DFT results

Within DFT-HSE06, beta-lead(II) tellurite is found to have a calculated VBM–CBM gap of 3.82 eV.

tetragonal Ra5Te4Se (space group I4/m) was studied in r2SCAN+rVV10, where its calculated VBM–CBM gap equals 2.19 eV.